Computed values

rev-vdW-DF2 run on formation of MoNI2* and I* from MoNI3* on the Mo/N-terminated β-Mo2N(001) slab (remark: the program warned about an electronic state) finished: Mo-I distance in the transition state (breaking bond) = 3.31 Å, magnitude of the transition state's imaginary frequency (rigid slab) = 45 cm-1, net Bader charge on the adsorbate in the transition state = -1.52 e, zero-point correction to the forward barrier = -0.01 eV
rev-vdW-DF2 run on decomposition of MoI3* into MoI2* and I* over the Mo/Si-terminated (110) facet of MoSi2 in its tetragonal phase (remark: the saddle has no imaginary mode on a rigid slab) finished: Mo-I distance in the transition state (breaking bond) = 5.69 Å, net Bader charge on the adsorbate in the transition state = -0.87 e, zero-point correction to the forward barrier = -0.01 eV
rev-vdW-DF2 run on *MoOI2 → *MoOI + *I over Mo(321) finished: Mo-I distance in the transition state (breaking bond) = 4.05 Å, magnitude of the transition state's imaginary frequency (rigid slab) = 24 cm-1, net Bader charge on the adsorbate in the transition state = -1.54 e, zero-point correction to the forward barrier = 0.00 eV